CoTaSi (Pnma) / r²SCAN / magnetic moment per atom: 0.0 μ_B/atom
Ga5ZnCo6 (P-3m1) / r²SCAN / magnetic moment per atom: 0.0 μ_B/atom